## HfZrNbN3 (I4mm)
PET-OMat-S (machine-learned potential) results
wavenumber of the lowest-lying optical phonon at the Brillouin zone centre (negative if imaginary): 117.6 1/cm

## Ga2AlP2As (Cm)
GGA-PBEsol results
wavenumber of the lowest-lying optical phonon at the Brillouin zone centre (negative if imaginary): 87.00 1/cm